Within DFT (PBE), In3Sb3SeTe5S3 (Cm, no. 8) (remark: doubtful: it includes the strain energy of another functional's geometry) is found to have an energy of mixing ΔE_mix (reference states: In3Sb3SeTe8 and In3Sb3SeS8, both in space group Cm) of 23.59 meV atom⁻¹.
In3Sb3SeTe2S6 (Cm, no. 8) was studied in DFT (PBE) (remark: doubtful: it includes the strain energy of another functional's geometry), where its energy of mixing ΔE_mix (reference states: In3Sb3SeTe8 and In3Sb3SeS8, both in space group Cm) equals 17.24 meV atom⁻¹.